First-principles data

Formula  Space group  System  Method  Result
WMoO₆  Imma, #74  at 3 GPa  r²SCAN  unit cell dimension a 7.461 Å; length of lattice vector b 7.461 Å; unit cell dimension c 7.924 Å; mass per unit volume 5.659 g cm⁻³; ⟨d_NN⟩ 1.809 Å; shortest Mo–neighbor distance in the first coordination shell 1.722 Å
BST 50/50  Amm2, #38  under biaxial strain of +3% in the (001) plane  PBEsol  longest Sr bond length in the first coordination shell 2.877 Å; strain perpendicular to the (001) plane -1.496 %